Calculated properties

Compound & Space group & Case & Method & Result \\
\hline
monoclinic BaCo2Si2 & P21/c & - & r2SCAN meta-GGA & bulk elastic modulus 101 GPa \\
tetragonal MgCdTe2 & I-42d & Sb-for-Te substitution (Sb_{Te}) & the study of a defect (r2SCAN+rVV10, along one configuration coordinate) & room-temperature linewidth of the acceptor emission band 0.30 eV; Huang-Rhys factor of the defect 12.5 \\
tetragonal Li3Ir3In2 & P-4m2 & - & r2SCAN+rVV10 & computed electronic band gap 0.00 eV \\
tetragonal Sr4ThO2(O2)4(121) slab & I4/m & - & r2SCAN meta-GGA & specific surface energy 0.48 J/m^2 \\